At the r2SCAN+rVV10 level, the reaction N-Hf(NH2)(NMe2)2* + NH3 → N-Hf(NH2)2(NMe2)* + HNMe2 (co-reactant's ligand exchange; following N-H* + Hf(NMe2)4 → N-Hf(NMe2)3* + HNMe2 and then N-Hf(NMe2)3* + NH3 → N-Hf(NH2)(NMe2)2* + HNMe2; the grafted Hf is bonded to one NH and one NH2 of the surface) on β-Si3N4(0001) with 6.0 NH2 and 6.0 NH per nm² (1.50 nm² cell) shows a length of the new Hf-N bond in the product of 2.03 Å.
According to r2SCAN+rVV10, the reaction N-H* + Hf(NMe2)4 → N-Hf(NMe2)3* + HNMe2 (Hf(NMe2)4 = tetrakis(dimethylamido)hafnium) on AlN(0001) with a mixed 3:1 NH2:NH3 termination, one group on every top Al atom (lateral cell area: 1.00 nm²) (remark: includes a surface proton's move; the polar slab has an unscreened field) has a length of the new Hf-N bond in the product of 2.37 Å.
According to r2SCAN+rVV10, the reaction N-H* + HfCl4 → N-HfCl3* + HCl (first ligand exchange) on 2×1-reconstructed Si(100) with NH2 and H sharing each dimer and no alternation of the NH2 side along the row (1.18 nm² slab cell) has a length of the new Hf-N bond in the product of 1.99 Å.
At the r2SCAN+rVV10 level, the reaction N-H* + HfCl4 → N-HfCl3* + HCl (first ligand exchange) on aminated monoclinic HfO2(001), with 3.8 bridging NH2 and 3.8 bridging OH per nm² (1.06 nm² slab cell) (remark: other bonds change too) shows a length of the new Hf-N bond in the product of 1.96 Å.